| Crystal | System | Functional | Remark | Result |
|---|---|---|---|---|
| the gas-phase dissociation HfCl4(OH2)⁻ → HfCl4⁻ + H2O | - | ωB97M-V//ωB97X-D3(BJ) | not checked against measurements | dissociation energy D_0 0.43 eV |
| reaction TaF5(g) + 5 [Al(CH3)2Cl]2(g) → Ta(s) + 5 Al(CH3)2F(g) + 5 Al(CH3)Cl2(g) + 5 CH3(g) | - | rev-vdW-DF2 | this method missed its lab check, putting depositions too far uphill | reaction energy from total electronic energies 14.44 eV; reaction free energy at 200 °C with each gas at 1 bar 6.46 eV; reaction free energy at 300 °C with each gas at 1 bar 4.97 eV; reaction free energy at 400 °C with each gas at 1 bar 3.50 eV |
| amorphous Al2O3 with 7.2 OH groups/nm² | O atom (bonded to C, and to Al of the surface) of intact adsorbed butanal, surface concentration Γ = 0.90 nm⁻² | r²SCAN on r²SCAN+rVV10 geometries | one small patch, and a learned potential made the glass; the surface is metastable, as it has a lower form; less sure, as electrons probably drifted into a level that the hole pulls down | atoms-in-molecules (AIM) charge on O with the core vacancy present and its charge counted -0.74 e; adsorbate's uptake of Bader electrons in response to core ionisation (overstates the charge transfer) 0.26 |
| SiHMe3 adsorbed on bare C54-TiSi2(001) | coverage 0.64 per nm², intact | rev-vdW-DF2 | the thin slab distorts; the surface is metastable, as it has a lower form; at best metastable, as a reacted form is lower in r2SCAN+rVV10 | shortest H-Ti bond length between adsorbate and surface 1.93 Å |
| amorphous oxide of In and Zn in the atomic ratio 1:2 | In atom (bonded to 5 O; 3.45 Å from the defect) at interstitial H (charge -1; as H on metal; nearest metals Zn at 1.6 Å, Zn at 1.8 Å, Zn at 2.3 Å, Zn at 3.1 Å and In at 3.3 Å) | DFT (r2SCAN) | such values missed their lab check, which had only other elements; a learned potential made the glass; usually not the lowest form at this charge; includes a lasting rearrangement of the glass | nuclear quadrupole interaction constant C_Q(¹¹⁵In) 256 MHz; quadrupole asymmetry parameter η 0.36 |
| isolated neutral Ar–Sc diatomic system | lowest-energy electronic solution found, vs. two non-interacting atoms | scalar-relativistic ωB97M-V | not checked against measurements | interatomic potential energy U(r) at r = 0.2 Å 7390.4 eV; interatomic potential energy U(r) at r = 0.25 Å 4765.4 eV; interatomic potential energy U(r) at r = 0.3 Å 3165.0 eV; interatomic potential energy U(r) at r = 0.35 Å 2167.5 eV; interatomic potential energy U(r) at r = 0.4 Å 1542.2 eV; interatomic potential energy U(r) at r = 0.45 Å 1132.8 eV |
| gas-phase reaction AlCl3(NHMe2) → AlCl3 + HNMe2 | - | a collision-limit estimate on r²SCAN-D4//PBE0-D3(BJ) | not checked against measurements | upper-bound log10 k(p→∞) at 200 °C, with k in s⁻¹ -1.3; upper-bound log10 k(p→∞) at 300 °C, with k in s⁻¹ 2.1; upper-bound log10 k(p→∞) at 400 °C, with k in s⁻¹ 4.6 |
| the gas-phase dissociative electron attachment e⁻ + 2-C4F6 → CF3CCCF2 + F⁻ | parent molecule: hexafluoro-2-butyne | PBE0-D3(BJ)//ωB97X-D3(BJ) | not checked against measurements | thermochemical threshold Eth(0 K) 1.43 eV |
| H_i near the m-HfO2(001)/a-SiO2 interface | distance to interface 1 = 0.5 Å, in a-SiO2, CN(O) = 1 at q = +1, CN(Hf) = 2 at q = -1 | hybrid DFT (HSE06) | one site in one model; its depth differs with its charge | net spin moment, q = -1 0.00 Bohr magnetons; shortest bond distance from the H atom, to a neighbouring Hf, charge state -1 1.964 Å; intrinsic atomic orbital charge, H atom, q = -1 -0.27 e |
| *MoF6 → *MoF5 + *F on Mo(110) predosed with fluorine to 10.7 atoms nm⁻² | 1.12 nm² of surface per periodic cell | rev-vdW-DF2 | the layer has a lower arrangement that the search missed; the layer rearranges into a higher form than its reference, and a lower one may exist; DFT didn't follow the whole path | stretched Mo-F bond length in the TS geometry (bond breaking) 2.15 Å; imaginary frequency of the transition state (magnitude, rigid slab) 89 cm^-1; net adsorbate charge at the transition state from Bader analysis -1.17 e; zero-point energy correction to the forward activation energy 0.00 eV |
| interstitial O in amorphous Ga-Zn oxide (Ga:Zn = 5:1) | at a site where it rests at charge 0 as a peroxide ion, with O bonded to Ga at 1.90 Å, and O bonded to Ga at 1.92 Å, Ga at 2.01 Å, Fermi level at the conduction band minimum, against ½O2 | HISS | a learned potential made the glass; not checked against measurements, and a related check on crystals missed; a single hole may be bound too weakly; one site in one model | formation energy at charge -1 -0.23 eV |
| RhBr⁻ formation by electron attachment to gas-phase RhOBr with loss of a neutral oxygen atom | - | ωB97M-V//ωB97X-D3(BJ) | not checked against measurements; unsure, as CCSD(T) disagrees | thermochemical threshold Eth(0 K) 1.89 eV |